| crystal | space group | system | functional | E_sol(O_N) [eV] | heat of solution of oxygen on the nitrogen sublattice at the solubility limit [eV] | ΔV per O-for-N substitution [Å³] |
|---|---|---|---|---|---|---|
| GaZr2N | P6_3/mmc | dilute O impurity | r²SCAN | -4.43 | 0.89 | -0.8 |
| δ′-niobium mononitride | P6_3/mmc | dilute O impurity | r²SCAN | -3.10 | 0.85 | 1.0 |